Simulation summary

Task: estimate the r2SCAN shifted to the HSE06 gap + SOC result for BaK₆I₈ (Fm3̄m).
Answer: direct absorption edge (α = 10 μm⁻¹) 5.25 eV, direct optical absorption coefficient α at λ = 589 nm 0.00 per μm and ideal solar cell efficiency η (thickness L = 0.5 μm, direct absorption) 0.0 %

Task: estimate the r2SCAN+U result for NiGeO₃ (Pmma).
Answer: bulk modulus B 82 GPa

Task: estimate the r²SCAN result for Y6C2O2N (C2/m).
Answer: imaginary part of the dielectric constant due to interband transitions at 3 eV 4.7 and imaginary part of the dielectric constant due to interband transitions at 5 eV 4.3

Q: What does r²SCAN give for AgYF₄ (P4/mmm)?
A: The electron effective mass in the ab plane is 0.61 m0 and the me* along c is 0.54 m0.

Task: estimate the r2SCAN+rVV10 result for Bi₂Ba₂O₂S₃ (C2/m).
Answer: modulus of rigidity (G) 26.7 GPa, tensile modulus 67.6 GPa, Poisson's ratio (μ) 0.27, density ρ 6.20 g/cc, incompressibility K 46.1 GPa and A^U 0.52

Task: estimate the r²SCAN result for Au₅AgMg₂ (Pbam).
Answer: ρλ figure of merit along the worst transport axis 11.1 ×10⁻¹⁶ Ω m²

Q: What does r2SCAN+U give for NiMg₁₄SrO₁₆ (P4/mmm)?
A: The enthalpy of formation is -2.84 eV per atom.

Task: estimate the r2SCAN+rVV10 result for Rb3Sc3TiS8 (R-3m).
Answer: electron effective mass 1.60 m0

Q: What does r²SCAN give for Sn₂Rh₂Mg₃ (R3̄m)?
A: The density of states at the Fermi level with spin-orbit coupling is 0.33 per eV per atom.

Q: What does r²SCAN give for AlBeY₂BO₇ (P2₁)?
A: The electron effective mass mn* (density of states) is 0.95 m0, the CB effective density of states at room temperature is 2.3e+19 cm^-3, the splitting between the lowest and second-lowest conduction bands is 0.37 eV, the mh is 5.4 m0, the m*_DOS,h is 8.4 m0 and the NV (300 K) is 6.1e+20 cm^-3.

Task: estimate the HSE result for RbAgRu2O8 (C2/m).
Answer: calculated electronic band gap 0.46 eV

Task: estimate the r²SCAN result for Sc3MoRu4 (P4/mmm).
Answer: average Bader volume per Sc atom 9.9 Å³, average Bader volume per Mo atom 14.0 Å³ and average Bader volume per Ru atom 20.8 Å³

Q: What does r2SCAN+rVV10 give for In₂CdSe₃S (P1)?
A: The enthalpy of formation is -0.72 eV per atom.

Task: estimate the r²SCAN result for NaClF₂ (R3̄m).
Answer: magnitude of e²qQ/h at the Cl site 154 MHz, position of the highest-frequency peak in the chlorine NQR spectrum 77.1 MHz, fluorine electric field gradient (Vzz) 20.3 ×10²¹ V/m² and quadrupole asymmetry parameter for fluorine 0.00

Task: estimate the HSE result for Zn3P6N12Cl (R3m).
Answer: calculated energy gap for one spin direction 5.61 eV

Q: What does r²SCAN give for PtIr₃Rh₁₂ (P4/mmm)?
A: The density of states at the Fermi level with spin-orbit coupling is 1.15 per eV per atom and the atomization energy per atom with SOC is 5.49 eV per atom.

Q: What does r2SCAN+U give for V₂In₂O₇ (Cm)?
A: The electron effective mass mn* (density of states) is 1.4 m0, the CB effective density of states at room temperature is 4.1e+19 cm^-3, the energy of the next same-spin conduction band above the lowest conduction band is 0.14 eV, the exchange splitting between the conduction band minima of the two spin channels is 0.90 eV, the mh is 2.1 m0 and the m*_DOS,h is 1.5 m0.

Task: estimate the r²SCAN result for Ti6NbMo2 (P-3m1).
Answer: calculated electronic band gap 0.00 eV

Q: What does r²SCAN give for BiNi₆Y₁₂ (Im3̄)?
A: The shortest Ni–Ni bond length is 2.35 angstrom, the nearest-neighbour Y–Ni distance is 2.64 angstrom and the nearest-neighbour Y–Bi distance is 3.53 angstrom.

Q: What does r2SCAN+rVV10 give for scandium(III) bromide (R3̄)?
A: The elastic modulus c11 is 42.3 GPa, the elastic modulus c12 is 13.9 GPa, the elastic modulus c13 is 4.4 GPa, the elastic modulus c33 is 24.4 GPa, the elastic modulus c44 is 5.9 GPa and the elastic modulus c14 is 0.1 GPa.

Task: estimate the r2SCAN+rVV10 result for Ga₂CdBr₂Cl₂ (C2/m).
Answer: m*_DOS,h 4.4 m0, NV (300 K) 2.4e+20 cm^-3 and energy offset between the first and second valence bands 0.13 eV

Q: What does r2SCAN+rVV10 give for CsAlN₄H₈ (P4/n)?
A: The electron effective mass mn* (density of states) is 0.41 m0, the CB effective density of states at room temperature is 6.5e+18 cm^-3, the splitting between the lowest and second-lowest conduction bands is 0.97 eV, the mh is 6.9 m0, the m*_DOS,h is 11 m0 and the NV (300 K) is 9.6e+20 cm^-3.

Q: What does r²SCAN give for Ba4Pt2In3 (C2/m)?
A: The ρλ figure of merit along the worst transport axis is 56.1 ×10⁻¹⁶ Ω m².

Task: estimate the r2SCAN+rVV10 result for (N2H6)(H2PO4)2 (P21/c).
Answer: nearest-neighbour H–O distance 1.00 angstrom, nearest-neighbour N–H distance 1.05 angstrom and nearest-neighbour P–O distance 1.51 angstrom

Task: estimate the r²SCAN result for Ca2Ir2Si2B (C2/m).
Answer: unscreened Drude plasma energy 3.25 eV, unscreened plasma energy (minimum over polarisation directions) 2.00 eV, lowest bulk plasmon energy 17.12 eV, opaque-surface solar absorptance α_sol 54 %, daylight transmission at 10 nm thickness 37 % and spectral width of the indefinite-permittivity range 0.00 eV

Task: estimate the r²SCAN result for Ga₃Ti₅O (P6₃/mcm).
Answer: oxygen 2p occupation number per atom 4.9 and occupied O 2p band center relative to the Fermi level -6.75 eV

Task: estimate the r2SCAN+U shifted to the HSE06 gap result for CoMgSi₂O₆ orthopyroxene.
Answer: refractive index n (λ → ∞) 1.69, ε_inf 2.85, n at 589 nm 1.70, birefringence in the long-wavelength limit 0.012, refractive-index anisotropy at 589 nm 0.013 and νd 64

Task: estimate the r2SCAN+rVV10 result for Rb₂SHBr (P2₁/m).
Answer: electron effective mass mn* (density of states) 0.39 m0, CB effective density of states at room temperature 6.1e+18 cm^-3, splitting between the lowest and second-lowest conduction bands 0.73 eV, mh 6.0 m0, m*_DOS,h 5.4 m0 and NV (300 K) 3.1e+20 cm^-3

Task: estimate the r2SCAN+rVV10 result for Sr₂BaI₆ (C2/m).
Answer: magnitude of e²qQ/h at the Sr site 12.3 MHz and position of the highest-frequency peak in the strontium NQR spectrum 2.06 MHz

Task: estimate the r2SCAN+rVV10 result for CuNd₂CsSe₄ (Cmcm).
Answer: K/G 1.87, speed of longitudinal sound waves 3.78 km/s, transverse sound velocity 2.11 km/s, average sound velocity 2.35 km/s, Debye temp. 229 K and theoretical minimum κL 0.48 W/m-K

Task: estimate the r²SCAN result for Au₇Ag₄Pt (P1̄).
Answer: density of states at the Fermi level with spin-orbit coupling 0.25 per eV per atom

Q: What does r2SCAN+U give for Mg2FeAsO6 (R3)?
A: The elastic modulus c15 is -4.7 GPa.